Simulation summary

Formula; Space group; Case; Theory; Result
CsCuS2; Cmcm; -; DFT (LDA); volume 31.7 Å³/atom
Sr2ZrTiO6; P4mm; on the lattice of Ba2ZrTiO6; SCAN; theoretical smallest direct gap 3.005 eV
NbWAl10; R-3; -2% uniaxial strain along [0001]; DFT-PBEsol; volume 15.4 Å³/atom
Cd4Se3Te; P3m1; uniaxial strain ε = +3% along [0001]; DFT-PBEsol; volume 29.9 Å³/atom